compound & case & functional & remark & result \\
\hline
WCl$_{5}$ on AlN(0001) terminated by a 3:1 mix of NH$_{2}$ and NH$_{3}$ on the top Al atoms & 1.00 intact molecules per nm² & rev-vdW-DF2//r2SCAN+rVV10 & not checked against measurements; the slab has an unscreened polarization field; a bond of the surface opens & electronic adsorption energy ΔE$_{ads}$, exothermic negative -0.73 eV \\
the reaction MoBr2* + H* → MoBr* + HBr* on Si-terminated tetragonal MoSi2(112) & - & rev-vdW-DF2 & - & Mo–Br distance in the transition state, breaking bond 3.69 angstrom; r(Br···H) of the newly forming bond in the transition structure 1.51 angstrom; absolute value of the transition-state imaginary frequency, frozen slab 27 cm-1; q$_{Bader}$(ads) at the TS -0.14 e; ZPE correction to the forward barrier -0.06 eV \\